formula	space group	system	method	result
Li3NbO8	I-42m	-	HSE	bulk modulus 54 GPa
Mn4P3	C2/m	external pressure of 6 GPa	PBEsol+DMFT	largest lasting moment of a d shell in the paramagnet 1.984 μB; largest instantaneous moment of a d shell 2.604 μB
Zr8Zn4InGa3	Immm	under biaxial strain of -3% in the (010) plane	GGA-PBEsol	volume 17.9 Å³ per atom
InGaAl5Sb7	R3m	-	r²SCAN	transverse speed of sound in a polycrystal 2.593 km/s; elastic Debye temperature 275.6 K